DFT results

a single Sn adatom on monolayer 1T-PtSe2, unreacted with the surface by rev-vdW-DF2 (remark: the same calculation in r2SCAN+rVV10 missed its lab check; the program warned about an electronic state) => −E_ads, relative to the free atom (positive for stable adsorption) 1.84 eV
single Mg adatom on Ru(0001), with a quarter layer of O in hcp hollows (2×2), unreacted with the surface by RPBE (remark: the same calculation in r2SCAN+rVV10 missed its lab check) => −E_ads, relative to the free atom (positive for stable adsorption) 1.73 eV